First-principles data

Q: What does DFT (PBEsol) give for a film, in (0001) orientation, of Si3N4 (≈7-Å-thick layer)?
A: The lattice constant a is 7.627 Å, the mean distance to the nearest neighbour is 1.681 Å and the height between the outermost atoms is 6.394 Å.

Task: estimate the DFT (PBEsol) result for a film, in (110) orientation, of GaBi (≈13-Å-thick layer).
Answer: lattice constant a 4.474 Å, lattice constant b 6.327 Å, mean distance to the nearest neighbour 2.732 Å and height between the outermost atoms 11.80 Å

Q: What does DFT (PBE) give for AlGaZnO4 [R3m]?
A: The lattice constant a is 3.156 Å and the lattice constant c is 26.05 Å.

Q: What does DFT (PBE) give for Hf6ZrC7 [R-3m]?
A: The lattice constant a is 3.293 Å and the lattice constant c is 56.45 Å.

Task: estimate the DFT (r2SCAN) result for Mg4HfZrO8 [C2/m].
Answer: lattice constant a 10.70 Å, lattice constant b 6.049 Å and lattice constant c 6.294 Å

Task: estimate the DFT (r2SCAN) result for a B(C) center in fully lithiated graphite (LiC6) (5.56% B-doped).
Answer: lattice constant a 4.342 Å, lattice constant c 3.693 Å, mean distance from the doped site to its 3 nearest neighbours 1.493 Å and change in volume per atom 2.477 %

Task: estimate the DFT (PBEsol) result for Ge substituting for Si in FeB-type TiSi [Pnma] (25% Ge).
Answer: lattice constant a 6.507 Å, lattice constant b 3.647 Å, lattice constant c 4.994 Å, mean distance from the doped site to its 9 nearest neighbours 2.601 Å and change in volume per atom 1.868 %

Task: estimate the PBE+D3(BJ) result for In3GaTeSe3 [P3m1].
Answer: lattice constant a 4.033 Å and lattice constant c 16.81 Å

Task: estimate the DFT (PBEsol) result for an As(Ge) center (site 1 of 3) in Sn2Si2CGe3 [R3m] (1 in every 12 substituted).
Answer: lattice constant a 3.926 Å, lattice constant c 38.80 Å, mean distance from the doped site to its 4 nearest neighbours 2.524 Å and change in volume per atom 0.209 %

Task: estimate the DFT (PBEsol) result for an As(Se) center (next to 3 Cd and 1 Mg) in MgCd2ZnSe4 [R3m] (6.25% As-doped).
Answer: lattice constant a 4.174 Å, lattice constant c 41.61 Å, mean distance from the doped site to its 4 nearest neighbours 2.582 Å and change in volume per atom -0.147 %

Q: What does DFT (PBE) give for a Si(P) center (site 2 of 4) in In3Ga2P4As [Cm] (1 in every 12 substituted)?
A: The lattice constant a is 7.129 Å, the lattice constant b is 4.118 Å, the lattice constant c is 17.09 Å, the mean distance from the doped site to its 4 nearest neighbours is 2.495 Å and the change in volume per atom is 0.053 %.

In the lab, ZrN (Fm-3m) shows a = 4.56 Å (NaCl type) and a density of 7.349 g/cm³ (NaCl type, X-ray density).
Task: estimate the DFT (PBEsol) result for rock-salt ZrN [Fm-3m].
Answer: lattice constant a 4.552 Å, density 7.409 g/cm³, mean distance to the nearest neighbour 2.276 Å and shortest distance between two atoms 2.276 Å